compound, case, functional, remark, result
amorphous In-Ga-Zn oxide (In:Ga:Zn = 1:1:2), "In atom (neighbours O at 2.10, 2.11, 2.12, 2.14 and 2.36 Å; nearest metal Ga at 3.22 Å; 4.22 Å from the defect) at an O vacancy with one H 3.6 Å away (charge 0; as H on metal; the missing O was bonded to 1 In, 1 Ga and 2 Zn; the metals nearest to the vacant site are In at 2.0 Å, In at 2.0 Å, Zn at 2.1 Å, Ga at 2.6 Å and Zn at 3.3 Å)", LAK on r²SCAN geometries, not checked against measurements; a learned potential made the glass; it may ionize in a larger cell; the isotropic part lacks core polarization; this form is never the stable one in HSE06, isotropic ¹¹⁵In hyperfine coupling 141 MHz; principal ¹¹⁵In hyperfine value (smallest in size) 139 MHz; principal ¹¹⁵In hyperfine value (middle in size) 139 MHz; principal ¹¹⁵In hyperfine value (largest in size) 145 MHz
the aqueous cleavage of the Si-O bond of SiF3-OSi(OH)3 (a cluster model of SiO2) by water, "1 further explicit water, in pure water, associative path", DLPNO-CCSD(T)/CBS//B3LYP-D4 plus ωB97M-V/SMD solvation, this method missed its lab check, "Gibbs energy of the fourth transition state relative to the separated reactants (Si-O breaks, 25 °C) 46.3 kJ/mol; Gibbs energy of the product complex relative to the separated reactants (25 °C) 31.8 kJ/mol"